Computed values

At the PBEsol level, Ga$_4$AsN$_3$ (P$\bar{4}$3m, no. 215) (remark: metallic, and in good metals electrons carry most of the heat; the lattice part leaves out scattering by electrons, so may be too high) shows a lattice thermal conductivity at 300 K, averaged over x, y and z of 29.16 W m⁻¹ K⁻¹ and a directionally averaged lattice thermal conductivity at 300 K without isotope scattering of 29.91 W m⁻¹ K⁻¹.
In the lab, unstrained ZnS (cubic, F-43m) shows a thermal conductivity of 0.27 W/(cm K) (300 K). In the lab, unstrained ZnS (phase not stated) shows a thermal conductivity of 0.27 W/(cm K), or 27 W/(m K) (300 K, pulse method). In the lab, unstrained ZnS (wurtzite, P63mc) shows a thermal conductivity of 27 W/(m K) (in the basal plane). According to r2SCAN, wurtzite ZnS (P6$_3$mc, no. 186) (-1% biaxial strain in the (10-10) plane) has a lattice thermal conductivity at 300 K, averaged over x, y and z of 37.93 W m⁻¹ K⁻¹, a lattice thermal conductivity perpendicular to the c axis at 300 K of 38.01 W m⁻¹ K⁻¹, a phonon thermal conductivity along the c-axis at 300 K of 37.78 W m⁻¹ K⁻¹ and a directionally averaged lattice thermal conductivity at 300 K without isotope scattering of 42.63 W m⁻¹ K⁻¹.
At the PET-OMat-S (machine-learned potential) level, SnSi$_3$ (P$\bar{3}$m1, no. 164) (at 6 GPa) shows a lattice thermal conductivity at 300 K, averaged over x, y and z of 23.09 W m⁻¹ K⁻¹, a lattice thermal conductivity perpendicular to the c axis at 300 K of 26.36 W m⁻¹ K⁻¹, a phonon thermal conductivity along the c-axis at 300 K of 16.56 W m⁻¹ K⁻¹ and a directionally averaged lattice thermal conductivity at 300 K without isotope scattering of 24.02 W m⁻¹ K⁻¹.
According to PET-OMat-S (machine-learned potential), GaAgSeTe (I2$_1$2$_1$2$_1$, no. 24) has a lattice thermal conductivity at 300 K, averaged over x, y and z of 0.746 W m⁻¹ K⁻¹ and a directionally averaged lattice thermal conductivity at 300 K without isotope scattering of 0.750 W m⁻¹ K⁻¹.
When NbKO3 (orthorhombic, Amm2) is measured, the thermal conductivity is 4 W/(m K). According to PBEsol, rhombohedral NbKO$_3$ (R3m, no. 160) has a lattice thermal conductivity at 300 K, averaged over x, y and z of 8.418 W m⁻¹ K⁻¹, a lattice thermal conductivity perpendicular to the c axis at 300 K of 8.551 W m⁻¹ K⁻¹, a phonon thermal conductivity along the c-axis at 300 K of 8.152 W m⁻¹ K⁻¹ and a directionally averaged lattice thermal conductivity at 300 K without isotope scattering of 8.463 W m⁻¹ K⁻¹.
At the r2SCAN level, Ta$_2$AlLuO$_8$ (P2/m, no. 10) (remark: doubtful: two programs disagree under PBEsol) shows a lattice thermal conductivity at 300 K, averaged over x, y and z of 7.699 W m⁻¹ K⁻¹ and a directionally averaged lattice thermal conductivity at 300 K without isotope scattering of 7.701 W m⁻¹ K⁻¹.
According to PET-OMat-S (machine-learned potential), Be$_2$SSe (I$\bar{4}$2d, no. 122) (at 10 GPa) has a lattice thermal conductivity at 300 K, averaged over x, y and z of 80.82 W m⁻¹ K⁻¹, a lattice thermal conductivity perpendicular to the c axis at 300 K of 80.98 W m⁻¹ K⁻¹, a phonon thermal conductivity along the c-axis at 300 K of 80.48 W m⁻¹ K⁻¹ and a directionally averaged lattice thermal conductivity at 300 K without isotope scattering of 106.8 W m⁻¹ K⁻¹.
At the r2SCAN level, LiS (P$\bar{1}$, no. 2) shows a lattice thermal conductivity at 300 K, averaged over x, y and z of 4.990 W m⁻¹ K⁻¹ and a directionally averaged lattice thermal conductivity at 300 K without isotope scattering of 5.031 W m⁻¹ K⁻¹.
At the PBEsol level, CuNaS (P$\bar{6}$m2, no. 187) (remark: doubtful: two programs disagree under PBEsol) shows a lattice thermal conductivity at 300 K, averaged over x, y and z of 3.104 W m⁻¹ K⁻¹ and a lattice thermal conductivity perpendicular to the c axis at 300 K of 3.951 W m⁻¹ K⁻¹.
At the PET-OMAD-S (machine-learned potential) level, sinoite (Si$_2$N$_2$O) (-4.5% biaxial strain in the (010) plane) shows a lattice thermal conductivity at 300 K, averaged over x, y and z of 63.83 W m⁻¹ K⁻¹ and a directionally averaged lattice thermal conductivity at 300 K without isotope scattering of 64.68 W m⁻¹ K⁻¹.
At the PET-MAD-S 1.6+D3(BJ) (machine-learned potential) level, 1T-HfS$_2$ shows a lattice thermal conductivity at 300 K, averaged over x, y and z of 11.46 W m⁻¹ K⁻¹, a lattice thermal conductivity perpendicular to the c axis at 300 K of 16.32 W m⁻¹ K⁻¹, a phonon thermal conductivity along the c-axis at 300 K of 1.723 W m⁻¹ K⁻¹ and a directionally averaged lattice thermal conductivity at 300 K without isotope scattering of 11.55 W m⁻¹ K⁻¹.
At the PET-OMAD-S (machine-learned potential) level, Cd$_3$MgS$_4$ (P$\bar{4}$3m, no. 215) shows a lattice thermal conductivity at 300 K, averaged over x, y and z of 8.852 W m⁻¹ K⁻¹ and a directionally averaged lattice thermal conductivity at 300 K without isotope scattering of 9.165 W m⁻¹ K⁻¹.
At the PET-MAD-S 1.6 (machine-learned potential) level, CdHgTe2 (P-4m2) (1 + 1 superlattice) shows a lattice thermal conductivity at 300 K, averaged over x, y and z of 1.456 W m⁻¹ K⁻¹, a lattice thermal conductivity perpendicular to the c axis at 300 K of 1.467 W m⁻¹ K⁻¹, a phonon thermal conductivity along the c-axis at 300 K of 1.434 W m⁻¹ K⁻¹ and a directionally averaged lattice thermal conductivity at 300 K without isotope scattering of 1.462 W m⁻¹ K⁻¹.
At the PET-MAD-S 1.6+D3(BJ) (machine-learned potential) level, CaSrTe$_2$ (P4/mmm, no. 123) shows a lattice thermal conductivity at 300 K, averaged over x, y and z of 7.776 W m⁻¹ K⁻¹, a lattice thermal conductivity perpendicular to the c axis at 300 K of 7.994 W m⁻¹ K⁻¹, a phonon thermal conductivity along the c-axis at 300 K of 7.340 W m⁻¹ K⁻¹ and a directionally averaged lattice thermal conductivity at 300 K without isotope scattering of 7.952 W m⁻¹ K⁻¹.
According to PBEsol, ZnSc$_2$O$_4$ (R3m, no. 160) (at 8 GPa) (remark: doubtful: two programs disagree under PBEsol) has a lattice thermal conductivity at 300 K, averaged over x, y and z of 6.468 W m⁻¹ K⁻¹, a phonon thermal conductivity along the c-axis at 300 K of 4.960 W m⁻¹ K⁻¹ and a directionally averaged lattice thermal conductivity at 300 K without isotope scattering of 6.527 W m⁻¹ K⁻¹.
At the PET-OMAD-S (machine-learned potential) level, Al$_2$InP$_3$ (Imm2, no. 44) shows a lattice thermal conductivity at 300 K, averaged over x, y and z of 26.25 W m⁻¹ K⁻¹ and a directionally averaged lattice thermal conductivity at 300 K without isotope scattering of 26.30 W m⁻¹ K⁻¹.
At the PET-OMat-S (machine-learned potential) level, Li$_2$CsSb (Pmmn, no. 59) (remark: doubtful) shows a lattice thermal conductivity at 300 K, averaged over x, y and z of 0.635 W m⁻¹ K⁻¹ and a directionally averaged lattice thermal conductivity at 300 K without isotope scattering of 0.646 W m⁻¹ K⁻¹.
According to r2SCAN, ZnBeLi$_2$Sb$_2$ (P$\bar{4}$m2, no. 115) has a lattice thermal conductivity at 300 K, averaged over x, y and z of 5.317 W m⁻¹ K⁻¹, a lattice thermal conductivity perpendicular to the c axis at 300 K of 5.639 W m⁻¹ K⁻¹, a phonon thermal conductivity along the c-axis at 300 K of 4.673 W m⁻¹ K⁻¹ and a directionally averaged lattice thermal conductivity at 300 K without isotope scattering of 5.417 W m⁻¹ K⁻¹.
At the PET-OMat-S (machine-learned potential) level, B$_3$As$_2$Sb (Imm2, no. 44) shows a lattice thermal conductivity at 300 K, averaged over x, y and z of 237.6 W m⁻¹ K⁻¹ and a directionally averaged lattice thermal conductivity at 300 K without isotope scattering of 280.9 W m⁻¹ K⁻¹.
According to PET-MAD-S 1.6 (machine-learned potential), GaIn$_5$As$_6$ (P3m1, no. 156) has a lattice thermal conductivity at 300 K, averaged over x, y and z of 15.64 W m⁻¹ K⁻¹, a lattice thermal conductivity perpendicular to the c axis at 300 K of 16.08 W m⁻¹ K⁻¹, a phonon thermal conductivity along the c-axis at 300 K of 14.76 W m⁻¹ K⁻¹ and a directionally averaged lattice thermal conductivity at 300 K without isotope scattering of 15.68 W m⁻¹ K⁻¹.
In the lab, InSe (γ, R3m) at ambient pressure shows a thermal conductivity of 0.76 W/(m K) (along c) and a thermal conductivity of 8.5 W/(m K) (in the basal plane). According to rev-vdW-DF2, epsilon-InSe (P-6m2) (at 6 GPa) (remark: doubtful: two programs disagree under rev-vdW-DF2) has a lattice thermal conductivity at 300 K, averaged over x, y and z of 5.455 W m⁻¹ K⁻¹, a lattice thermal conductivity perpendicular to the c axis at 300 K of 5.909 W m⁻¹ K⁻¹ and a directionally averaged lattice thermal conductivity at 300 K without isotope scattering of 5.530 W m⁻¹ K⁻¹.
Experimentally, AlN (P63mc) at ambient pressure has a thermal conductivity of 285 W/(m K) (300 K). According to r2SCAN, AlN (F$\bar{4}$3m, no. 216) (at 3 GPa) has a lattice thermal conductivity at 300 K, averaged over x, y and z of 335.8 W m⁻¹ K⁻¹ and a directionally averaged lattice thermal conductivity at 300 K without isotope scattering of 336.5 W m⁻¹ K⁻¹.
According to PET-OMAD-S (machine-learned potential), B$_3$NP$_2$ (Imm2, no. 44) (+3.6% uniaxial strain along [001]) has a lattice thermal conductivity at 300 K, averaged over x, y and z of 120.4 W m⁻¹ K⁻¹ and a directionally averaged lattice thermal conductivity at 300 K without isotope scattering of 125.9 W m⁻¹ K⁻¹.
According to PET-OMAD-S (machine-learned potential), BaLi$_4$As$_2$ (R$\bar{3}$m, no. 166) (remark: doubtful) has a lattice thermal conductivity at 300 K, averaged over x, y and z of 2.612 W m⁻¹ K⁻¹, a lattice thermal conductivity perpendicular to the c axis at 300 K of 2.849 W m⁻¹ K⁻¹, a phonon thermal conductivity along the c-axis at 300 K of 2.139 W m⁻¹ K⁻¹ and a directionally averaged lattice thermal conductivity at 300 K without isotope scattering of 2.635 W m⁻¹ K⁻¹.
According to r2SCAN, ZnHgMg$_2$Se$_4$ (P$\bar{4}$m2, no. 115) (remark: doubtful: two programs disagree under PBEsol) has a lattice thermal conductivity at 300 K, averaged over x, y and z of 2.102 W m⁻¹ K⁻¹, a lattice thermal conductivity perpendicular to the c axis at 300 K of 2.748 W m⁻¹ K⁻¹ and a directionally averaged lattice thermal conductivity at 300 K without isotope scattering of 2.173 W m⁻¹ K⁻¹.
According to r2SCAN, CaCN$_2$ (P6$_3$/mmc, no. 194) (remark: doubtful) has a lattice thermal conductivity at 300 K, averaged over x, y and z of 17.22 W m⁻¹ K⁻¹, a lattice thermal conductivity perpendicular to the c axis at 300 K of 18.01 W m⁻¹ K⁻¹, a phonon thermal conductivity along the c-axis at 300 K of 15.65 W m⁻¹ K⁻¹ and a directionally averaged lattice thermal conductivity at 300 K without isotope scattering of 17.49 W m⁻¹ K⁻¹.
According to PET-OMAD-S (machine-learned potential), Zn$_4$SSe$_3$ (P3m1, no. 156) has a lattice thermal conductivity at 300 K, averaged over x, y and z of 14.14 W m⁻¹ K⁻¹, a lattice thermal conductivity perpendicular to the c axis at 300 K of 14.97 W m⁻¹ K⁻¹, a phonon thermal conductivity along the c-axis at 300 K of 12.46 W m⁻¹ K⁻¹ and a directionally averaged lattice thermal conductivity at 300 K without isotope scattering of 14.69 W m⁻¹ K⁻¹.
According to PET-OMat-S+D3(BJ) (machine-learned potential), GaScN$_2$ (R$\bar{3}$m, no. 166) has a lattice thermal conductivity at 300 K, averaged over x, y and z of 10.77 W m⁻¹ K⁻¹, a lattice thermal conductivity perpendicular to the c axis at 300 K of 11.44 W m⁻¹ K⁻¹, a phonon thermal conductivity along the c-axis at 300 K of 9.447 W m⁻¹ K⁻¹ and a directionally averaged lattice thermal conductivity at 300 K without isotope scattering of 10.83 W m⁻¹ K⁻¹.
According to r2SCAN, KLiBe2P2 (P-3m1) has a lattice thermal conductivity at 300 K, averaged over x, y and z of 7.194 W m⁻¹ K⁻¹, a lattice thermal conductivity perpendicular to the c axis at 300 K of 9.793 W m⁻¹ K⁻¹, a phonon thermal conductivity along the c-axis at 300 K of 1.996 W m⁻¹ K⁻¹ and a directionally averaged lattice thermal conductivity at 300 K without isotope scattering of 7.279 W m⁻¹ K⁻¹.
In the lab, GaP (F-43m) shows a thermal conductivity of 110 W/(m K) (300 K). According to PET-MAD-S 1.6 (machine-learned potential), GaP (Pa$\bar{3}$, no. 205) has a lattice thermal conductivity at 300 K, averaged over x, y and z of 28.19 W m⁻¹ K⁻¹ and a directionally averaged lattice thermal conductivity at 300 K without isotope scattering of 28.85 W m⁻¹ K⁻¹.
Experiment gives Ge (Fd-3m) a thermal conductivity of 0.6 W/(cm K) (diamond, 300 K). At the r2SCAN level, Ge shows a lattice thermal conductivity at 300 K, averaged over x, y and z of 61.31 W m⁻¹ K⁻¹ and a directionally averaged lattice thermal conductivity at 300 K without isotope scattering of 69.53 W m⁻¹ K⁻¹.
According to PBEsol, Zn$_2$SO (Pmc2$_1$, no. 26) has a lattice thermal conductivity at 300 K, averaged over x, y and z of 18.36 W m⁻¹ K⁻¹ and a directionally averaged lattice thermal conductivity at 300 K without isotope scattering of 19.13 W m⁻¹ K⁻¹.